At the DD-RSH-CAM level, Br on O's site in Zn2SnO4 (P4122) (on the 8d site with 3 Zn + 1 Sn neighbours at a mean 2.04 Å) shows a shortest Br–Zn bond length, q = +1 of 2.48 angstrom and an off-center displacement of Br (charge state +1) of 0.41 angstrom.
According to r2SCAN, bromine incorporated on the oxygen sublattice (Br(O)) in zincite (ZnO) has a shortest Br–Zn bond length, q = +1 of 2.42 angstrom and an off-center displacement of Br (charge state +1) of 0.07 angstrom.